Calculated properties

Compound	Space group	Method	Result
orthorhombic RuWV$_{4}$	No. 65	r2SCAN	(ρλ)_max (worst transport axis) 11.6 ×10⁻¹⁶ Ω m²
rhombohedral CoMn	No. 166	r2SCAN	(ρλ)_max (worst transport axis) 42.9 ×10⁻¹⁶ Ω m²
tetragonal AlCo$_{5}$Ti$_{4}$	No. 123	r2SCAN	(ρλ)_max (worst transport axis) 20.6 ×10⁻¹⁶ Ω m²; degree of spin polarization of the current 66 %
orthorhombic Co$_{2}$TiScSb$_{2}$	No. 31	r2SCAN	(ρλ)_max (worst transport axis) 25.1 ×10⁻¹⁶ Ω m²; degree of spin polarization of the current -10 %
Ca2Au7Ga	P-4m2	r2SCAN	(ρλ)_max (worst transport axis) 20.4 ×10⁻¹⁶ Ω m²
monoclinic Rh$_{5}$Ho$_{8}$C$_{12}$	No. 12	r2SCAN	(ρλ)_max (worst transport axis) 65.7 ×10⁻¹⁶ Ω m²
Sc4Ru2PtSn	R-3m	r2SCAN	(ρλ)_max (worst transport axis) 19.7 ×10⁻¹⁶ Ω m²
monoclinic Ag$_{7}$Ca$_{3}$Ge$_{4}$	No. 12	r2SCAN	(ρλ)_max (worst transport axis) 36.9 ×10⁻¹⁶ Ω m²
Eu2P3O10	Cm	r2SCAN	(ρλ)_max (worst transport axis) 995 ×10⁻¹⁶ Ω m²; degree of spin polarization of the current 100 %
tetragonal MnMoSrP$_{2}$	No. 119	r2SCAN	(ρλ)_max (worst transport axis) 41.7 ×10⁻¹⁶ Ω m²; degree of spin polarization of the current -32 %
rhombohedral Ba$_{8}$NSe$_{3}$S$_{3}$	No. 166	r²SCAN+rVV10	(ρλ)_max (worst transport axis) 526 ×10⁻¹⁶ Ω m²; degree of spin polarization of the current 30 %
HfZrNb14	Cmmm	r2SCAN	(ρλ)_max (worst transport axis) 8.35 ×10⁻¹⁶ Ω m²
monoclinic Sn$_{2}$In$_{8}$Pd	No. 12	r2SCAN	(ρλ)_max (worst transport axis) 20.4 ×10⁻¹⁶ Ω m²
Ta5GeSi2	I4/mcm	r2SCAN	(ρλ)_max (worst transport axis) 17.4 ×10⁻¹⁶ Ω m²
orthorhombic Zn$_{9}$Ni$_{4}$Zr$_{11}$	No. 65	r2SCAN	(ρλ)_max (worst transport axis) 57.0 ×10⁻¹⁶ Ω m²; degree of spin polarization of the current 8 %
HfNiSi2	Immm	r2SCAN	(ρλ)_max (worst transport axis) 25.4 ×10⁻¹⁶ Ω m²